At the DFT (r2SCAN) level, Ga1 H2 Tc1 Th1 (space group Cmcm, no. 63) shows a G of 44 GPa and an elastic modulus (E) of 116 GPa.
At the DFT (r2SCAN) level, O4 Sr1 V2 (space group Pmmn, no. 59) shows a G of 51 GPa and an elastic modulus (E) of 135 GPa.
At the DFT (r2SCAN) level, Ge3 Li2 Nd2 (space group Cmcm, no. 63) shows a G of 51 GPa and an elastic modulus (E) of 122 GPa.
According to r2SCAN+rVV10, CaPbMgTeO6 (space group P21) has a G of 72 GPa and an elastic modulus (E) of 185 GPa.
At the DFT (r2SCAN) level, Co1 P1 Re1 (space group Pnma, no. 62) shows a G of 136 GPa and an elastic modulus (E) of 352 GPa.
According to r2SCAN+rVV10, Mg1 Pb3 Se4 (space group Cmmm, no. 65) has a G of 31 GPa and an elastic modulus (E) of 78 GPa.
According to r2SCAN+U, Ra2CeOsO6 (space group Fm-3m) has a G of 65 GPa and an elastic modulus (E) of 170 GPa.
At the DFT (r2SCAN) level, Ag12 Au7 Ir1 Zn8 (space group R3m, no. 160) shows a G of 24 GPa and an elastic modulus (E) of 67 GPa.